| crystal | space group | system | method | ωp,intra [eV] |
|---|---|---|---|---|
| Pd3HgCd2 | P4/mmm | wavelength: 800, thickness: 10 | PBEsol, from the optical spectrum | 6.76 |
| RbK2Hg3 | Cmcm, No. 63 | - | r2SCAN+rVV10, from the optical spectrum | 3.61 |
| Mg2PdZn | Fm-3m, No. 225 | - | r2SCAN, from the optical spectrum | 8.22 |
| Li3Tl5Sb | P6_3/mcm, No. 193 | - | r2SCAN, from the optical spectrum | 4.71 |
| CsTlPo4 | P4/mmm, No. 123 | wavelength: 633, thickness: 10 | PBE, from the optical spectrum | 6.20 |
| YPd2Ga | Fm-3m, No. 225 | - | r2SCAN, from the optical spectrum | 5.89 |
| SrPt | Cmcm, No. 63 | - | r2SCAN, from the optical spectrum | 1.69 |
| BaCuTe2 | P4/nmm, No. 129 | wavelength: 633, thickness: 10 | r2SCAN, from the optical spectrum | 4.76 |
| C15 NaPt2 | Fd-3m | - | r2SCAN, from the optical spectrum | 5.55 |
| TlInTe | P-3m1 | wavelength: 633, thickness: 10 | r2SCAN+rVV10, from the optical spectrum | 3.50 |
| Nb9Pd | R-3m, No. 166 | wavelength: 633, thickness: 10 | r2SCAN, from the optical spectrum | 4.60 |
| Tl2TiS2 | P-3m1, No. 164 | - | r2SCAN+rVV10, from the optical spectrum | 5.07 |
| Pt2Ge | I4/mmm, No. 139 | wavelength: 800, thickness: 10 | PBEsol, from the optical spectrum | 7.05 |
| CaLuC4 | I4_1/amd, No. 141 | - | r2SCAN, from the optical spectrum | 4.15 |
| Li6HgBi | P4/mmm | - | r2SCAN+rVV10, from the optical spectrum | 4.67 |
| PbBiTe4 | P2/m, No. 10 | - | r2SCAN+rVV10, from the optical spectrum | 6.04 |
| LuTe | P63/mmc | - | r2SCAN+rVV10, from the optical spectrum | 2.73 |
| CaMgTl | P-62m, No. 189 | - | r2SCAN, from the optical spectrum | 4.05 |
| CaAuBi | F-43m | - | r2SCAN, from the optical spectrum | 1.73 |
| YPt | Pm-3m, No. 221 | - | r2SCAN, from the optical spectrum | 7.08 |
| NaNb3S6 | P-31m | wavelength: 555, thickness: 200 | r2SCAN, from the optical spectrum | 3.08 |
| B19 Mg0.5Cd0.5 | - | - | r2SCAN, from the optical spectrum | 6.85 |
| NaCu4S4 | P-3m1, No. 164 | - | r2SCAN, from the optical spectrum | 2.89 |
| NaBaNiGe | Cmcm, No. 63 | - | r2SCAN, from the optical spectrum | 2.66 |
| Li2Pt3Cd7 | P-3m1 | - | r2SCAN, from the optical spectrum | 7.08 |
| LiAuIn4 | I4/mcm, No. 140 | - | r2SCAN, from the optical spectrum | 5.41 |
| Y2MgZn2 | I4/mmm, No. 139 | - | r2SCAN, from the optical spectrum | 3.54 |
| BaMgSnBi | I4/mmm, No. 139 | - | r2SCAN+rVV10, from the optical spectrum | 3.92 |
| NiAs-type PtSn | P6_3/mmc, No. 194 | - | r2SCAN, from the optical spectrum | 7.44 |
| MgGa3 | I4/mmm, No. 139 | - | r2SCAN, from the optical spectrum | 8.96 |
| Ba2Cd | I4/mmm, No. 139 | wavelength: 633, thickness: 10 | r2SCAN, from the optical spectrum | 3.39 |
| La2In2I | P6_3/mmc, No. 194 | wavelength: 633, thickness: 10 | r2SCAN+rVV10, from the optical spectrum | 2.81 |